DFT results

CuAl2 (I4/mcm), W-O pair (W on Al's site and interstitial O), θ phase structure, 96-site supercell, 3.90 Å apart, sharing no host neighbours, O beside 4 Al
functional: RPBE on rescaled r2SCAN geometries
remark: not checked against measurements; the interaction reaches far, so further shells and periodic images may matter
pair binding energy (positive when binding is favorable): -0.093 eV